Calculated properties

compound; symmetry; theory; result
ordered Rb0.5K0.5PbSb; P3m1, no. 156; PET-MAD-S 1.6 (machine-learned potential); "Hill-averaged shear modulus G_H 12.52 GPa; modulus of elasticity (Hill average) 31.14 GPa; elastic stiffness c11 36.45 GPa; elastic stiffness c12 12.56 GPa; elastic stiffness c13 13.38 GPa; elastic stiffness c33 31.10 GPa"
HfPtSSe3; Pm, no. 6; BEEF-vdW; "Hill-averaged shear modulus G_H 12.78 GPa; modulus of elasticity (Hill average) 31.87 GPa; ν_H 0.247"
Fe5Sn; Cmmm, no. 65; PET-OMat-S (machine-learned potential); "Hill-averaged shear modulus G_H 61.26 GPa; modulus of elasticity (Hill average) 156.7 GPa; ν_H 0.279; polycrystalline longitudinal elastic wave velocity v_l 4.875 km/s; transverse acoustic velocity v_T in polycrystalline form 2.700 km/s; Debye temperature Θ_D from the average sound velocity 379.8 K"
InAl2As2Sb; Cm, no. 8; PET-OMAD-S (machine-learned potential); "Hill-averaged shear modulus G_H 28.64 GPa; modulus of elasticity (Hill average) 73.44 GPa; ν_H 0.282; empirically estimated Vickers hardness 4.324 GPa; polycrystalline longitudinal elastic wave velocity v_l 4.529 km/s; transverse acoustic velocity v_T in polycrystalline form 2.495 km/s"